Q: What does r2SCAN meta-GGA give for SrCaGa (Pnma)?
A: The plasma frequency is 3.77 eV, the rms Fermi velocity is 5.56 ×10⁵ m/s, the resistivity times mean free path is 20.3 ×10⁻¹⁶ Ω m², the lowest plasma frequency is 3.03 eV, the highest plasma frequency is 4.14 eV and the resistivity times mean free path along best axis is 17.6 ×10⁻¹⁶ Ω m².

Task: estimate the r2SCAN meta-GGA result for VIrPd2 (Amm2).
Answer: plasma frequency 3.03 eV, rms Fermi velocity 2.58 ×10⁵ m/s, resistivity times mean free path 15.9 ×10⁻¹⁶ Ω m², lowest plasma frequency 2.12 eV, highest plasma frequency 3.45 eV and resistivity times mean free path along best axis 12.3 ×10⁻¹⁶ Ω m²